amorphous Si-La-O-N (cation ratio Si:La = 93:7, N/(N+O) = 0.63) by r2SCAN+rVV10 (remark: a learned potential made the glass) → high-frequency dielectric constant 3.57, total static dielectric constant 8.24
amorphous Sb25Ge19In11Se45 by r2SCAN+rVV10 (remark: a learned potential made the glass) → material density 5.353 g/cc, Young modulus 30.054 GPa, mean coordination number ⟨r⟩ 3.103, average bond length 2.645 angstrom, energy of formation from the elements -0.196 eV/atom